Calculated properties

cubic calcium metasilicate perovskite [Pm-3m], cobalt replacing calcium, 12.5% Co doping / DD-RSH-CAM / net spin magnetic moment per cell: 3 Bohr magnetons
Mg3BN3 (magnesium boron nitride) [P4/mmm], (110) surface plane, film thickness 4.4 Å / DFT (PBEsol) / calculated electronic band gap: 0.98 eV
Ca3Ag2Al9 [C2/m], Ge substituting for Al (8-fold site), 1 in 18 / r2SCAN meta-GGA / density of states N(E) averaged over approximately E_F ± 0.4 eV: 0.304 states/eV per atom
Sc4GeSe3 [I4/mmm], neutral germanium monovacancy, calculated in a cell of 32 atoms / r2SCAN meta-GGA / mean radial shift ⟨Δr⟩ of the defect's first neighbours (negative if inward): 0.114 Å / largest host-atom relaxation distance: 0.163 Å
natrochalcite-type NaH3Co2Mo2O10, gallium replacing cobalt, 1/4 substitution / DFT (PBEsol) / substitution energy: -2.39 eV
Ti4AuIn3 [P4/mmm] / PET-OMAD-S (machine-learned potential) / lowest zone-center optical phonon frequency (negative if imaginary): 54.97 cm-1
VPd3 [P6_3/mmc], (0001) surface plane, film thickness 8.8 Å / WC / calculated electronic band gap: 0.00 eV
Ba2CaRuO6 [Fm-3m] / r2SCAN+D3(BJ) (remark: not the ground state) / volume: 14.4 Å3/atom
ordered In0.75Ga0.25Se [Cm], 2D form, 1L / r2SCAN+D3(BJ) / cleaving energy: 0.26 J/m2
NaSr4B3N6 [Im-3m] / DFT (PBEsol) / ΔH_f: -1.11 eV per atom
MgC2 (magnesium acetylide) [P4_2/mnm] / HSE06 hybrid DFT / calculated widest DOS gap near the Fermi level E_F: 3.792 eV / calculated HOMO-LUMO gap: 3.792 eV
In2Ga2SeTe3 [Cm] / vdW-DF-C09 / density of states N(E) averaged over approximately E_F ± 0.4 eV: 0.396 states/eV per atom
LuSc3C3 [Cc] / HSE06 hybrid DFT / hole eff. mass (directional harmonic avg.): 0.209 mₑ / Hill shear modulus: 64.95 GPa / Young's modulus (Voigt–Reuss–Hill average): 163.6 GPa / Sc4C3–Lu4C3 mixing energy (I-43d endmembers as reference): 14.36 meV atom⁻¹ / Poisson's ratio (Voigt–Reuss–Hill average): 0.260 / isotropic aggregate V_P: 5.837 km/s
La2C2O [C2/c], (010) surface plane, film thickness 8.6 Å / DFT (PBEsol) / calculated electronic band gap: 0.00 eV
Bi2O2Se [I4/mmm] / r2SCAN+rVV10 / calculated widest DOS gap near the Fermi level E_F: 0.784 eV / calculated HOMO-LUMO gap: 0.784 eV
Mn2SnS6 [C2/m], sheet, 1 layer / PBEsol+SOC / highest spin magnetic moment among all atomic sites: 2.947 Bohr magnetons / maximum on-site orbital magnetic moment (absolute value): 0.002 Bohr magnetons
Ca4PdAg [P4/mcc], zinc replacing palladium, 1/4 substitution / DFT-LDA (remark: doubtful: it includes the strain energy of another functional's geometry) / substitution energy: 1.13 eV
ordered In0.4Al0.6N [C2] / HSE06 hybrid DFT / minimum distance between any two atoms: 1.886 Å
Sr3SeTe2 [Immm], (010) surface plane, film thickness 13.0 Å / r2SCAN meta-GGA / VBM depth below vacuum: 4.62 eV
InSnBi [I4mm], (100) surface plane, film thickness 9.0 Å / r2SCAN meta-GGA / average distance from each atom to its closest neighbor: 3.184 Å / film thickness measured between the outermost atomic centers: 7.697 Å / minimum distance between any two atoms: 3.073 Å
K5AuP2 [R-3m] / HISS+SOC / calculated electronic band gap: 2.11 eV
Sc5Se4S [I4/m], (110) surface, 12.0 Å film / r2SCAN meta-GGA / E_vac − E_F: 2.95 eV
InGa3AlP5 [Cm], (010) surface plane, film thickness 3.9 Å / r2SCAN+D4 / E_vac − E_CBM: 3.65 eV
Hf2Zr3Al [Amm2] / PET-OMAD-S (machine-learned potential) / ΔH_f: -0.15 eV per atom
MgYPdAu, (110)-cut slab, thickness of about 12 Å, with substitution of the outermost Au by Ag / rev-vdW-DF2 / calculated electronic band gap: 0.00 eV
MnFe2Ni3 [P4/mmm], (101) surface, 4.8 Å film / PET-OMat-S (machine-learned potential) / specific surface energy: 2.35 J/m2
MgZr2N [R3m] / PET-MAD-S 1.6 (machine-learned potential) / volume: 18.1 Å3/atom
SnPo [F-43m], (110) surface plane, film thickness 7.6 Å / HSE12 / calculated minimum direct energy gap: 1.234 eV
CdPSe2S, Br substituting for Se in a sheet, 1 in 12 / r2SCAN meta-GGA / lattice parameter a: 6.425 Å / b: 11.41 Å / distance between the outermost atomic planes: 3.769 Å / average nearest-neighbor distance at the doped site: 2.769 Å / areal strain based on area per atom: 1.411 %
ordered In0.6Ga0.4P [Imm2], (100) surface plane, film thickness 8.0 Å / HSEsol / E_vac − E_CBM: 3.89 eV
ScCoBN [P4/nmm], neutral Co-on-Sc antisite, 32-atom cell / HSE06 hybrid DFT (remark: doubtful) / net spin magnetic moment per cell: 6.947 Bohr magnetons
ZrMoO4 [I41/amd], (110) surface, 7.0 Å film / TM / VBM depth below vacuum: 3.72 eV